Compound & Symmetry & Case & Theory & Remark & Substitution energy [eV] \\
\hline
Pt$_3$NiSe$_8$ & #166 & cobalt-for-platinum substitution (CoPt), 1/12 substitution & DFT (PBEsol) & doubtful: it includes the strain energy of another functional's geometry & 0.40 \\
LaCuS2 & P21/c & As substituting for S (3-fold site), 1 in 16 & DFT (LDA) & doubtful: it includes the strain energy of another functional's geometry & 2.22 \\